DFT results

rhombohedral Mg2Zn5S7 (R3m, No. 160), Li_Mg defect (site 2 of 2), 1 in 6 / r2SCAN / substitution energy E_sub 2.21 eV
MgTiAu4, (010) thin film, about 9 Å thick ({001} on the underlying tetragonal axes), with Cu for the outermost Au / WC / N(E) within ~0.2 eV of EF 0.706 states/eV per atom / spin polarisation near the Fermi level 33.61 % / highest spin moment of any atom 1.019 μB
monoclinic Mn4Fe8CoNi (C2, No. 5) / SevenNet-0 (machine-learned potential) / incompressibility 160 GPa
monoclinic B5As3Sb2 (100) surface (C2, No. 5), 11.7 Å film / HSE06 / calculated E_gap 0.72 eV
tetragonal W3B2 (P4/mbm, No. 127), V_B^{0} defect, 30-atom cell, W-rich / PET-OMAD-S (machine-learned potential) / formation energy E_f 0.45 eV
rhombohedral CaAuAl4Ge2 (R-3m, No. 166), Pb_Al defect (next to 1 Au and 3 Ge), 1 in 16 / r2SCAN / N(E) within ~0.4 eV of EF 0.170 states/eV per atom
monoclinic rubidium trichlorostannate (001) surface (P2_1/m, No. 11), 7.8 Å film / HSE06 / surface energy σ 0.04 J/m^2
monoclinic Ca2PbSnO6 (P2_1/c, No. 14) / SevenNet-0+D3(BJ) (machine-learned potential) / softest optical mode frequency at q = 0 (negative if unstable) 64.34 1/cm
tetragonal AuCu4Zn4 (I4/mmm, No. 139) / HSE06 / calculated E_gap 0.00 eV
Zr2Ru2IrRh3 (Fmmm) / PBEsol / N(E) within ~0.4 eV of EF 0.984 states/eV per atom / ZrRuIr2–ZrRuRh2 mixing energy (P4/mmm endmembers as reference) -0.821 meV/atom
CrPd4Au4 (I4/mmm) / BEEF-vdW (remark: not the ground state) / magnetic moment per atom 0.43 μB per atom
Sc5PtAu4 (P4/mmm), Mg substituting for Sc (site 2 of 3), 1 in 20 / r2SCAN (remark: doubtful: the k-mesh, or the interpolation on it, may be too coarse) / lattice parameter along the a axis 3.353 Å / lattice constant c 16.87 Å
triclinic LiCl2 (100) surface (P-1, No. 2), 7.0 Å film / PBEsol / conduction band minimum below the vacuum level 4.33 eV
CdSn2O2Br2, ultrathin sheet / HSE06 / conduction band minimum below the vacuum level 3.08 eV
rhombohedral MgY4Zn2Al (10-10) surface (R-3m, No. 166), 5.9 Å film / r²SCAN+D3(BJ)-ATM / work function Φ 3.27 eV
monoclinic Sr2Pt2In (010) surface (C2/c, No. 15), 11.9 Å film / PBEsol / surface energy σ 1.01 J/m^2
monoclinic BiSb3Se6 (100) surface (P2_1/m, No. 11), 11.4 Å film / HISS+SOC / conduction band minimum below the vacuum level 4.47 eV
rhombohedral Ca2ZnTeO6 (R3, No. 146), Sc_Ca defect (site 1 of 2), 1 in 6 / r2SCAN / calculated widest band gap in the vicinity of the Fermi level 2.005 eV / calculated gap between the highest occupied and lowest unoccupied levels 0.000 eV
tetragonal SrZr2Pt2 (I4/mmm, No. 139), O_i^{0} defect, 25-atom cell / HSE06 / N(E) within ~0.4 eV of EF 0.446 states/eV per atom
monoclinic Nb6Mo5Pt (C2/m, No. 12), Mo_Nb^{0} defect (next to 6 Mo, 6 Nb and 2 Pt), 24-atom cell, from the pure elements / r²SCAN+SOC (remark: doubtful: it includes the strain energy of another functional's geometry) / formation energy E_f 0.56 eV
tetragonal Zn3S2Se (I-4m2, No. 119), In_Zn defect (next to 4 S), 1 in 15 / r2SCAN / calculated widest band gap in the vicinity of the Fermi level 1.670 eV / calculated gap between the highest occupied and lowest unoccupied levels 0.000 eV
tetragonal Rh4NiIn5 (101) surface (P4/mmm, No. 123), 9.2 Å film / HSE06 / calculated E_gap 0.00 eV
tetragonal YPdAuAg (100) surface (I-4m2, No. 119), 6.2 Å film / r²SCAN+SOC / N(E) within ~0.2 eV of EF 0.710 states/eV per atom
monoclinic TaMo3S4Te4 (Pm, No. 6), I_Te defect (site 3 of 4), 1 in 8 / HSE06 (remark: doubtful: it includes the strain energy of another functional's geometry) / substitution energy E_sub -0.15 eV